Calculated properties

Zr(0001) on MgF2(110) (rutile structure) by r²SCAN+rVV10 with HSE06 band edges => ΦBn 2.34 eV
CaAg(111) deposited on CaO(100) by r²SCAN+rVV10 with HSE06 band edges (remark: this method failed a lab check: a barrier's change between two metals on one substrate) => ΦBn 1.51 eV, ΦBp 3.80 eV
Ta(110) in contact with corundum-type Al2O3(01−12) by r²SCAN+rVV10 with HSE06 band edges => ΦBn 3.57 eV
Ir(001) in contact with ZnO(11−20) by r²SCAN+rVV10 with HSE06 band edges => ΦBn 0.535 eV; vs observed: Ir on ZnO: Schottky barrier for electrons 0.64 eV ((000-1) face, O-polar, ideality factor 1.36, I-V)
K on Si(111) by r²SCAN with HSE06 band edges => ΦBn 0.855 eV, ΦBp 0.264 eV; vs observed: K on Si: Schottky barrier for electrons 0.73 eV ((111) face, 80 K, n-type Si, polycrystalline metal, UHV cleaved, C-V)
TiGe2 on InGaAs2(001) by r²SCAN with HSE06 band edges (remark: this method failed a lab check: a barrier's change between two contacts on one III–V crystal; this method failed a lab check: a barrier's change between two nitrides or other such compounds on Si or Ge) => ΦBn -0.170 eV, ΦBp 0.689 eV
R-3m PtCoO2(01-12) on F-43m CdTe(110) by r²SCAN+rVV10 with HSE06 band edges (remark: this method failed a lab check: a barrier's change between two metals on one substrate) => ΦBn 0.364 eV, ΦBp 0.928 eV
Fm-3m TiN(100) on C2/c Lu2SiO5(20-1) by r²SCAN+rVV10 with HSE06 band edges (remark: this method failed a lab check: a barrier's change between two metals on one substrate) => ΦBn 1.79 eV, ΦBp 4.72 eV
Ni2Si on top of Si(001) by r²SCAN with HSE06 band edges => ΦBn 0.563 eV, ΦBp 0.556 eV; vs observed: Ni2Si on Si: Schottky barrier for electrons 0.75 eV (n-type, highest reported value)
MgAu(111) deposited on hexagonal BN(0001) by r²SCAN+rVV10 with HSE06 band edges (remark: this method failed a lab check: a barrier's change between two metals on one substrate) => ΦBn 2.62 eV, ΦBp 2.90 eV
TaC(100)–1L-antimonene interface by r²SCAN+rVV10 with HSE06 band edges (remark: this method failed a lab check: a barrier's change between two contacts, against spectra) => ΦBn 0.528 eV, ΦBp 0.942 eV
CuSe2(010) deposited on K3Sb(10-11) by r²SCAN+rVV10 with HSE06 band edges (remark: this method failed a lab check: a barrier's change between two metals on one substrate) => ΦBn 0.574 eV, ΦBp 0.295 eV
Ca2N–1L-ZrSe2 interface by r²SCAN+rVV10 with HSE06 band edges (remark: this method failed a lab check: a barrier's change between two contacts, against spectra) => ΦBn 0.143 eV, ΦBp 0.900 eV
hexagonal La(0001) deposited on ZnF2(100) by r²SCAN+rVV10 with HSE06 band edges (remark: this method failed a lab check: a barrier's change between two metals on one substrate) => ΦBn 0.0808 eV, ΦBp 6.07 eV
monolayer MoTe2 on Cu(111) by r²SCAN+rVV10 with HSE06 band edges (remark: this method failed a lab check: a barrier's change between two contacts, against spectra) => ΦBn 0.556 eV, ΦBp 0.820 eV
Li(100) deposited on LiCl(100) by r²SCAN+rVV10 with HSE06 band edges (remark: this method failed a lab check: a barrier's change between two metals on one substrate) => ΦBn 2.12 eV, ΦBp 5.77 eV
Fd-3m NdMg2(111) on P63mc GaN(10-10) by r²SCAN+rVV10 with HSE06 band edges (remark: this method failed a lab check: a barrier's change between two metals on one substrate; 4f levels left out) => ΦBn 0.571 eV, ΦBp 2.63 eV
Ti(10-11) deposited on GeS(100) by r²SCAN+rVV10 with HSE06 band edges (remark: this method failed a lab check: a barrier's change between two metals on one substrate) => ΦBn 1.21 eV, ΦBp 0.479 eV
Co(0001) on Ti-ended PbTiO3(100) (tetragonal perovskite structure) by r²SCAN+rVV10 with HSE06 band edges => ΦBn 0.910 eV
ZrS(001) deposited on AlN(10-10) by r²SCAN+rVV10 with HSE06 band edges (remark: this method failed a lab check: a barrier's change between two metals on one substrate) => ΦBn 2.44 eV, ΦBp 3.20 eV
Ni(001) in contact with LiNbO3(11−20) by r²SCAN+rVV10 with HSE06 band edges => ΦBn 1.27 eV
Ti on top of ZnS(110) by r²SCAN with HSE06 band edges (remark: this method failed a lab check: a barrier's change between two contacts on one III–V crystal; this method failed a lab check: a barrier's change between two nitrides or other such compounds on Si or Ge) => ΦBn 0.605 eV, ΦBp 2.75 eV; vs observed: Ti on ZnS: Schottky barrier for electrons 1.1 eV (300 K)
Pt3Ge(101) deposited on RbF(100) by r²SCAN+rVV10 with HSE06 band edges (remark: this method failed a lab check: a barrier's change between two metals on one substrate) => ΦBn 2.97 eV, ΦBp 4.77 eV
PtSe2(0001) deposited on AlN(10-10) by r²SCAN+rVV10 with HSE06 band edges (remark: this method failed a lab check: a barrier's change between two metals on one substrate) => ΦBn 3.73 eV, ΦBp 1.92 eV
K(110) deposited on Be2C(111) by r²SCAN+rVV10 with HSE06 band edges (remark: this method failed a lab check: a barrier's change between two metals on one substrate) => ΦBn 0.0973 eV, ΦBp 1.81 eV
Ba on BAs(110) by r²SCAN with HSE06 band edges (remark: this method failed a lab check: a barrier's change between two contacts on one III–V crystal; this method failed a lab check: a barrier's change between two nitrides or other such compounds on Si or Ge) => ΦBn 1.42 eV, ΦBp 0.342 eV
hexagonal Co(0001) deposited on PbClF(001), lattice match 2 by r²SCAN+rVV10 with HSE06 band edges (remark: this method failed a lab check: a barrier's change between two metals on one substrate) => ΦBn 0.745 eV, ΦBp 3.54 eV
TaIr3(100) deposited on MgH2(110) by r²SCAN+rVV10 with HSE06 band edges (remark: this method failed a lab check: a barrier's change between two metals on one substrate) => ΦBn 1.94 eV, ΦBp 2.94 eV
PdSb2(100) deposited on RbH(100), lattice match 2 by r²SCAN+rVV10 with HSE06 band edges (remark: this method failed a lab check: a barrier's change between two metals on one substrate) => ΦBn 3.19 eV, ΦBp 0.707 eV
TaN(10-10) [P-62m] deposited on InF3(0001) by r²SCAN+rVV10 with HSE06 band edges (remark: this method failed a lab check: a barrier's change between two metals on one substrate) => ΦBn 0.275 eV, ΦBp 6.16 eV
PdTe2(0001) deposited on MgI2(0001) by r²SCAN+rVV10 with HSE06 band edges (remark: this method failed a lab check: a barrier's change between two metals on one substrate) => ΦBn 1.99 eV, ΦBp 2.15 eV
TiAl on CdTe(110) by r²SCAN with HSE06 band edges (remark: this method failed a lab check: a barrier's change between two contacts on one III–V crystal; this method failed a lab check: a barrier's change between two nitrides or other such compounds on Si or Ge) => ΦBn -0.0256 eV, ΦBp 1.27 eV